Simulation summary

At the LAK on r2SCAN geometries level, the β polymorph of Ga$_{2}$O$_{3}$ (C2/m) with 6.3×10²⁰ selenium atoms per cm³ in place of 1.11% of its oxygen atoms (periodic array of neutral dopants, site beside 3 Ga (1 of them tetrahedral), at the undoped r2SCAN lattice, no spin-orbit coupling) (remark: not checked against measurements) shows a no. of free carriers per dopant (host conduction or valence band) of 0.00.
At the TASK on r2SCAN geometries level, 0.781 at.% Ti-substituted Ge (Fd-3m, impurity density 3.4×10²⁰ cm⁻³) (periodic array of neutral dopants, at the undoped r2SCAN lattice, no spin-orbit coupling, conduction band edge taken at L) (remark: not checked against measurements) shows a no. of free carriers per dopant (host conduction or valence band) of 0.00.
At the r2SCAN level, InAs (F-43m) at a substitutional Ga doping level of 2.8×10²⁰ cm⁻³ (In-site dopant fraction x = 1.56%) (periodic array of neutral dopants, at the undoped r2SCAN+rVV10 lattice, no spin-orbit coupling) (remark: not checked against measurements) shows a no. of free carriers per dopant (host conduction or valence band) of 0.00.
At the r2SCAN level, InAs (F-43m) at a substitutional Sb doping level of 2.8×10²⁰ cm⁻³ (As-site dopant fraction x = 1.56%) (periodic array of neutral dopants, at the undoped r2SCAN+rVV10 lattice, no spin-orbit coupling) (remark: not checked against measurements) shows a no. of free carriers per dopant (host conduction or valence band) of 0.00.
According to TASK on r2SCAN geometries, heavily tin-doped AlSb (F-43m, 1.1×10²¹ dopant atoms/cm³ on 6.25% of the aluminum sites) (periodic array of neutral dopants, at the undoped r2SCAN+rVV10 lattice, no spin-orbit coupling) (remark: not checked against measurements; one dopant per cell can't show mixed charge states) has a no. of free carriers per dopant (host conduction or valence band) of 0.00.